DFT results

a shorted Hf₀.₅Zr₀.₅O₂-based FeCAP (Pca21 phase, (111) orientation) with Pt(111) electrodes (6 cation planes thick, ordered alloy, fcc Pt strained to fit the film, abrupt single-domain model, polarization counted from cubic fluorite, with 1/2 O removed for each outermost cation at its top interface, polarized away from the top interface) was studied in RPBE on r²SCAN+rVV10 geometries (remark: the same calculation in HSE06 missed its lab check), where its n-type SBH (polarization away from the interface) equals 1.89 eV, its electron barrier height for polarization directed toward the interface equals 2.10 eV, its p-type SBH (polarization away from the interface) equals 2.25 eV and its hole SBH at the interface on the head side of the polarization vector equals 2.04 eV.

a shorted capacitor of tetragonal (P4mm) KNbO3 (001) between Ir-ended IrAl(001) electrodes (16 cation planes thick, ending in NbO2 below and KO above, CsCl-type IrAl strained to fit the film, abrupt single-domain model, polarized toward the top interface) was studied in r²SCAN+rVV10 (remark: the same calculation in HSE06 missed its lab check; the electrode is strained by up to 6.1%; sensitive to the k-mesh; carriers spilled into the film in r2SCAN+rVV10, so barriers and fields reflect a pinned band edge, not the interface), where its n-type SBH (polarization away from the interface) equals 0.12 eV, its electron barrier height for polarization directed toward the interface equals -0.31 eV, its p-type SBH (polarization away from the interface) equals 1.86 eV and its hole SBH at the interface on the head side of the polarization vector equals 2.29 eV.

Within PBEsol with a finer k-mesh on r²SCAN+rVV10 geometries, a short-circuited W(110)/ZrO₂(001)/W(110) capacitor with a polar Pca2_1 film (8 cation planes thick, bcc W strained to fit the film, abrupt single-domain model, polarization counted from cubic fluorite, with 1 O added for each outermost cation at its top interface, polarized toward the top interface) (remark: the same calculation in HSE06 missed its lab check) is found to have an n-type SBH (polarization away from the interface) of 1.27 eV, an electron barrier height for polarization directed toward the interface of 1.07 eV, a p-type SBH (polarization away from the interface) of 2.57 eV and a hole SBH at the interface on the head side of the polarization vector of 2.77 eV.

Within r²SCAN+rVV10, a shorted capacitor of tetragonal (P4mm) BaTiO3 (001) on SrO-ended SrRuO3(001) and under TiN(001) (17 cation planes thick, ending in TiO2, cubic perovskite SrRuO3 and rock-salt TiN strained to fit the film, abrupt single-domain model, polarized away from the top interface, reached by spontaneous reversal from the opposite polarity) (remark: the same calculation in HSE06 missed its lab check; the top electrode is strained by up to 6.1%; sensitive to spin; carriers spilled into the film in r2SCAN+rVV10, so barriers and fields reflect a pinned band edge, not the interface) is found to have an n-type SBH (polarization away from the interface) of -0.02 eV, an electron barrier height for polarization directed toward the interface of 0.08 eV, a p-type SBH (polarization away from the interface) of 2.25 eV and a hole SBH at the interface on the head side of the polarization vector of 2.15 eV.

a shorted capacitor of wurtzite Al0.86Sc0.14N (0001) between Ti(0001) electrodes (8 cation planes thick, ordered alloy with zigzag chains of the rarer cation, hcp Ti strained to fit the film, single domain) was studied in r²SCAN+rVV10 (remark: the same calculation in HSE06 missed its lab check; an interface reacted), where its n-type SBH (polarization away from the interface) equals 0.80 eV, its electron barrier height for polarization directed toward the interface equals 1.93 eV, its p-type SBH (polarization away from the interface) equals 3.11 eV and its hole SBH at the interface on the head side of the polarization vector equals 1.98 eV.

Within r²SCAN+rVV10, a shorted capacitor of polar (Pca21) HfO2 (001) between Mo(110) electrodes (8 cation planes thick, bcc Mo strained to fit the film, abrupt single-domain model, polarization counted from cubic fluorite, with 1/2 O added for each outermost cation at its top interface, polarized away from the top interface) (remark: the same calculation in HSE06 missed its lab check) is found to have an n-type SBH (polarization away from the interface) of 1.77 eV, an electron barrier height for polarization directed toward the interface of 2.39 eV, a p-type SBH (polarization away from the interface) of 3.23 eV and a hole SBH at the interface on the head side of the polarization vector of 2.61 eV.

Within RPBE on r²SCAN+rVV10 geometries, a thin-film GaN(0001) capacitor (wurtzite phase, NbO₂-terminated SrNbO₃(001) electrodes, short-circuited) (8 cation planes, cubic perovskite SrNbO₃ electrodes strained to the film, single domain) (remark: the same calculation in HSE06 missed its lab check; an interface reacted; sensitive to the k-mesh; in GaN, electron barriers came out too high and hole barriers too low) is found to have an n-type SBH (polarization away from the interface) of 0.60 eV, an electron barrier height for polarization directed toward the interface of 0.78 eV, a p-type SBH (polarization away from the interface) of 1.42 eV and a hole SBH at the interface on the head side of the polarization vector of 1.23 eV.

the ZrN/o-Hf₀.₅Zr₀.₅O₂/ZrN stack in short circuit ((001)-oriented Pca2_1 film, N-terminated (111) electrodes) (8 cation layers, ordered alloy, rock-salt ZrN strained to match the film, abrupt interfaces, single domain, polarization referenced to cubic fluorite) was studied in PBEsol on r²SCAN+rVV10 geometries (remark: the same calculation in HSE06 missed its lab check; the electrode is strained by up to 6.7%; an electrode reconstructed), where its n-type SBH (polarization away from the interface) equals 0.60 eV, its electron barrier height for polarization directed toward the interface equals 1.07 eV, its p-type SBH (polarization away from the interface) equals 3.47 eV and its hole SBH at the interface on the head side of the polarization vector equals 3.00 eV.

Within LDA on r²SCAN+rVV10 geometries, a shorted capacitor of polar (Pca21) Hf0.5Zr0.5O2 (111) between Ru(0001) electrodes (6 cation planes thick, ordered alloy, hcp Ru strained to fit the film, abrupt single-domain model, polarization counted from cubic fluorite, with Mg in place of all the outermost cations and 1 O removed for each outermost cation at its top interface, polarized away from the top interface) (remark: the same calculation in HSE06 missed its lab check) is found to have an n-type SBH (polarization away from the interface) of 2.47 eV, an electron barrier height for polarization directed toward the interface of 1.63 eV, a p-type SBH (polarization away from the interface) of 1.47 eV and a hole SBH at the interface on the head side of the polarization vector of 2.32 eV.

Within r²SCAN+rVV10, the TiN/o-Hf₀.₅Zr₀.₅O₂/TiN stack in short circuit ((001)-oriented Pca2_1 film, Ti-terminated (111) electrodes) (8 cation planes thick, ordered alloy, rock-salt TiN strained to fit the film, abrupt single-domain model, polarization counted from cubic fluorite, with 1/2 O removed and 1/2 F added for each outermost cation at its top interface, polarized toward the top interface) (remark: the same calculation in HSE06 missed its lab check) is found to have an n-type SBH (polarization away from the interface) of 0.92 eV, an electron barrier height for polarization directed toward the interface of 0.77 eV, a p-type SBH (polarization away from the interface) of 3.69 eV and a hole SBH at the interface on the head side of the polarization vector of 3.84 eV.

Within LDA on r²SCAN+rVV10 geometries, a wurtzite-phase Al₀.₈₆B₀.₁₄N (0001) layer between two grounded W-terminated WN (0001) contacts (film 8 cation planes thick, ordered alloy with zigzag chains of the rarer cation, NiAs-type WN electrodes strained to fit it, single polarization domain) (remark: the same calculation in HSE06 missed its lab check; the electrode is strained by up to 5.5%; an interface reacted) is found to have an n-type SBH (polarization away from the interface) of 1.93 eV, an electron barrier height for polarization directed toward the interface of 2.20 eV, a p-type SBH (polarization away from the interface) of 2.61 eV and a hole SBH at the interface on the head side of the polarization vector of 2.33 eV.

Within r²SCAN+rVV10, (0001)-oriented wurtzite Ga₀.₆₇Sc₀.₃₃N between short-circuited aluminum-terminated IrAl(001) electrodes (film thickness: 8 cation planes, alloy order: zigzag minority-cation chains, electrodes: CsCl-type IrAl strained to the film, interfaces: abrupt, single domain) (remark: the same calculation in HSE06 missed its lab check) is found to have an n-type SBH (polarization away from the interface) of 0.64 eV, an electron barrier height for polarization directed toward the interface of 1.93 eV, a p-type SBH (polarization away from the interface) of 2.85 eV and a hole SBH at the interface on the head side of the polarization vector of 1.57 eV.

Within PBEsol on r²SCAN+rVV10 geometries, (0001)-oriented wurtzite ZnO between short-circuited titanium-terminated TiC(111) electrodes (8 cation layers thick, rock-salt TiC strained to match the film, single domain) (remark: the same calculation in HSE06 missed its lab check; the electrode is strained by up to 5.7%; an interface reacted; sensitive to the k-mesh; a band edge is near the Fermi level in r2SCAN+rVV10, so carriers may spill into the film) is found to have an n-type SBH (polarization away from the interface) of -1.35 eV, an electron barrier height for polarization directed toward the interface of 0.03 eV, a p-type SBH (polarization away from the interface) of 2.05 eV and a hole SBH at the interface on the head side of the polarization vector of 0.67 eV.

Within HSE06 band edges on the r²SCAN+rVV10 line-up, a shorted capacitor of wurtzite Ga0.67Sc0.33N (0001) between Ru-ended RuAl(001) electrodes (8 cation planes thick, ordered alloy with zigzag chains of the rarer cation, CsCl-type RuAl strained to fit the film, single domain) (remark: this method missed its lab check; an interface reacted) is found to have an n-type SBH (polarization away from the interface) of 2.07 eV, an electron barrier height for polarization directed toward the interface of 1.51 eV, a p-type SBH (polarization away from the interface) of 2.24 eV and a hole SBH at the interface on the head side of the polarization vector of 2.80 eV.

(0001)-oriented wurtzite AlN between short-circuited titanium-terminated TiN(111) electrodes (8 cation planes thick, rock-salt TiN strained to fit the film, abrupt single-domain model, with 1/3 N removed for each outermost cation at its top interface, polarized toward the top interface) was studied in PBEsol with a finer k-mesh on r²SCAN+rVV10 geometries (remark: the same calculation in HSE06 missed its lab check; sensitive to spin), where its n-type SBH (polarization away from the interface) equals 1.82 eV, its electron barrier height for polarization directed toward the interface equals 1.51 eV, its p-type SBH (polarization away from the interface) equals 2.40 eV and its hole SBH at the interface on the head side of the polarization vector equals 2.70 eV.

Within PBEsol on r²SCAN+rVV10 geometries, a short-circuited Pt(111)/wurtzite AlN(0001)/Pt(111) capacitor (8 cation planes thick, fcc Pt strained to fit the film, abrupt single-domain model, with 1/3 N removed and 1/3 O added for each outermost cation at its top interface, polarized away from the top interface) (remark: the same calculation in HSE06 missed its lab check; an electrode reconstructed) is found to have an n-type SBH (polarization away from the interface) of 2.88 eV, an electron barrier height for polarization directed toward the interface of 2.99 eV, a p-type SBH (polarization away from the interface) of 1.35 eV and a hole SBH at the interface on the head side of the polarization vector of 1.24 eV.

tetragonal P4mm PbTiO₃ (001) grown on a SrO-terminated SrRuO₃(001) bottom electrode and capped with an Al(001) top electrode, in short circuit (N = 17 cation planes, TiO₂ termination, cubic-perovskite SrRuO₃ and fcc Al strained into registry with the film, abrupt monodomain model, down-polarized) was studied in RPBE on r²SCAN+rVV10 geometries (remark: the same calculation in HSE06 missed its lab check; an electrode reconstructed; carriers spilled into the film in r2SCAN+rVV10, so barriers and fields reflect a pinned band edge, not the interface), where its n-type SBH (polarization away from the interface) equals -0.12 eV, its electron barrier height for polarization directed toward the interface equals -0.17 eV, its p-type SBH (polarization away from the interface) equals 1.85 eV and its hole SBH at the interface on the head side of the polarization vector equals 1.91 eV.

Within TASK on r²SCAN+rVV10 geometries, a shorted capacitor of polar (Pca21) Hf0.5Zr0.5O2 (001) between Si-ended CoSi2(001) electrodes (8 cation planes thick, ordered alloy, fluorite-type CoSi2 strained to fit the film, abrupt single-domain model, polarization counted from cubic fluorite, with 1/2 O added and 1/2 H added for each outermost cation at its top interface, polarized away from the top interface) (remark: the same calculation in HSE06 missed its lab check; the electrode is strained by up to 5.1%; an electrode reconstructed) is found to have an n-type SBH (polarization away from the interface) of 2.90 eV, an electron barrier height for polarization directed toward the interface of 1.96 eV, a p-type SBH (polarization away from the interface) of 2.41 eV and a hole SBH at the interface on the head side of the polarization vector of 3.36 eV.

Within HSE06 band edges on the r²SCAN+rVV10 line-up, (0001)-oriented wurtzite Al₀.₆₇Sc₀.₃₃N between short-circuited titanium-terminated TiN(111) electrodes (8-cation-plane film with zigzag chains of the minority cation, rock-salt TiN strained to the film lattice, abrupt single-domain model, top interface with Ta substituted for the electrode's first-plane metal, P directed toward it) (remark: this method missed its lab check; the electrode is strained by up to 5.6%) is found to have an n-type SBH (polarization away from the interface) of 1.01 eV, an electron barrier height for polarization directed toward the interface of 1.89 eV, a p-type SBH (polarization away from the interface) of 3.27 eV and a hole SBH at the interface on the head side of the polarization vector of 2.39 eV.

Within RPBE on r²SCAN+rVV10 geometries, the RuO₂/o-Hf₀.₅Zr₀.₅O₂/RuO₂ stack in short circuit ((001)-oriented Pca2_1 film, O-terminated (100) electrodes) (8 cation planes thick, ordered alloy, rutile RuO2 strained to fit the film, abrupt single-domain model, polarization counted from cubic fluorite, with 1/2 O removed for each outermost cation at its top interface, polarized away from the top interface) (remark: the same calculation in HSE06 missed its lab check; sensitive to spin) is found to have an n-type SBH (polarization away from the interface) of 1.92 eV, an electron barrier height for polarization directed toward the interface of 1.58 eV, a p-type SBH (polarization away from the interface) of 2.22 eV and a hole SBH at the interface on the head side of the polarization vector of 2.56 eV.

a shorted capacitor of polar (Pca21) Hf0.5Zr0.5O2 (001) between Mo(110) electrodes (8 cation planes thick, ordered alloy, bcc Mo strained to fit the film, abrupt single-domain model, polarization counted from cubic fluorite, with Sr in place of all the outermost cations and 1 O removed for each outermost cation at its top interface, polarized away from the top interface) was studied in LDA on r²SCAN+rVV10 geometries (remark: the same calculation in HSE06 missed its lab check), where its n-type SBH (polarization away from the interface) equals 1.88 eV, its electron barrier height for polarization directed toward the interface equals 1.22 eV, its p-type SBH (polarization away from the interface) equals 2.11 eV and its hole SBH at the interface on the head side of the polarization vector equals 2.77 eV.

Within PBEsol with a finer k-mesh on r²SCAN+rVV10 geometries, a shorted capacitor of wurtzite Al0.67Sc0.33N (0001) between Mo(110) electrodes (8 cation planes thick, ordered alloy with zigzag chains of the rarer cation, bcc Mo strained to fit the film, abrupt single-domain model, with Hf in place of all the outermost cations at its top interface, polarized away from the top interface) (remark: the same calculation in HSE06 missed its lab check) is found to have an n-type SBH (polarization away from the interface) of 0.74 eV, an electron barrier height for polarization directed toward the interface of 1.17 eV, a p-type SBH (polarization away from the interface) of 2.08 eV and a hole SBH at the interface on the head side of the polarization vector of 1.66 eV.

Within spin-polarized r²SCAN+rVV10 on geometries relaxed without spin, a shorted capacitor of wurtzite Al0.67Sc0.33N (0001) on Pt(111) and under W-ended WN(0001) (8 cation planes thick, ordered alloy with zigzag chains of the rarer cation, fcc Pt and NiAs-type WN strained to fit the film, abrupt single-domain model, polarized away from the top interface) (remark: the same calculation in HSE06 missed its lab check) is found to have an n-type SBH (polarization away from the interface) of 0.73 eV, an electron barrier height for polarization directed toward the interface of 2.23 eV, a p-type SBH (polarization away from the interface) of 2.68 eV and a hole SBH at the interface on the head side of the polarization vector of 1.18 eV.

Within RPBE on r²SCAN+rVV10 geometries, a short-circuited Ni(111)/wurtzite Al₀.₈₆Sc₀.₁₄N(0001)/Ni(111) capacitor (thickness 8 cation planes, cation-ordered alloy (zigzag chains of the less abundant cation), fcc-Ni strained in plane to the ferroelectric, atomically sharp interfaces, monodomain) (remark: the same calculation in HSE06 missed its lab check) is found to have an n-type SBH (polarization away from the interface) of 1.81 eV, an electron barrier height for polarization directed toward the interface of 2.07 eV, a p-type SBH (polarization away from the interface) of 1.73 eV and a hole SBH at the interface on the head side of the polarization vector of 1.47 eV.

Within HSE06 band edges on the r²SCAN+rVV10 line-up, a short-circuited Pt(111)/wurtzite Al₀.₆₇Sc₀.₃₃N(0001)/Pt(111) capacitor (8 cation planes thick, ordered alloy with zigzag chains of the rarer cation, fcc Pt strained to fit the film, abrupt single-domain model, with Sc in place of all the outermost cations at its top interface, polarized toward the top interface) (remark: this method missed its lab check) is found to have an n-type SBH (polarization away from the interface) of 2.30 eV, an electron barrier height for polarization directed toward the interface of 3.41 eV, a p-type SBH (polarization away from the interface) of 2.02 eV and a hole SBH at the interface on the head side of the polarization vector of 0.91 eV.

Within r²SCAN+rVV10, (0001)-oriented wurtzite Zn₀.₆₇Mg₀.₃₃O between short-circuited aluminum-terminated NiAl(001) electrodes (film 8 cation planes thick, ordered alloy with zigzag chains of the rarer cation, CsCl-type NiAl electrodes strained to fit it, single polarization domain) (remark: the same calculation in HSE06 missed its lab check; an interface reacted; sensitive to the k-mesh; carriers spilled into the film in r2SCAN+rVV10, so barriers and fields reflect a pinned band edge, not the interface) is found to have an n-type SBH (polarization away from the interface) of -0.59 eV, an electron barrier height for polarization directed toward the interface of -0.15 eV, a p-type SBH (polarization away from the interface) of 2.73 eV and a hole SBH at the interface on the head side of the polarization vector of 2.29 eV.

Within PBEsol with a finer k-mesh on r²SCAN+rVV10 geometries, a short-circuited W(110)/wurtzite Al₀.₆₇Sc₀.₃₃N(0001)/W(110) capacitor (8 cation planes thick, ordered alloy with zigzag chains of the rarer cation, bcc W strained to fit the film, abrupt single-domain model, with 1 N added for each outermost cation at its top interface, polarized away from the top interface) (remark: the same calculation in HSE06 missed its lab check; an electrode reconstructed) is found to have an n-type SBH (polarization away from the interface) of 2.00 eV, an electron barrier height for polarization directed toward the interface of 1.04 eV, a p-type SBH (polarization away from the interface) of 0.52 eV and a hole SBH at the interface on the head side of the polarization vector of 1.48 eV.